compound  case  functional  result
gaseous GeMe3(iPr)⁺  doublet, cation of: isopropyltrimethylgermane  ωB97X-D3(BJ)  minimum center–ligand bond length r(Ge–C) 1.924 Å; longest Ge(center)–C(ligand) distance 2.319 Å; smallest C–Ge–C valence angle 100 deg; widest angle at germanium between two Ge–C bonds 117 deg
gaseous GeMe3(NMe2)  -  PBE0-D3(BJ)  shortest Ge-C distance, centre to ligand 1.945 Å; max. Ge-C bond length (central atom to ligand) 1.956 Å; Ge-N bond distance, center to ligand 1.853 Å; intrinsic atomic orbital charge on the central Ge 1.11 e; net atomic charge of the central germanium atom by Bader partitioning 1.75 e
gaseous GeMe3(vinyl)⁺  doublet, cation of: trimethyl(vinyl)germane  ωB97X-D3(BJ)  minimum center–ligand bond length r(Ge–C) 1.924 Å; longest Ge(center)–C(ligand) distance 2.060 Å; smallest C–Ge–C valence angle 91 deg; widest angle at germanium between two Ge–C bonds 117 deg